* α-GeTe [R3m], K_Ge defect: DD-RSH-CAM closest potassium–tellurium distance, charge state -1 3.19 Å, off-center distance of the K dopant, charge state -1 0.20 Å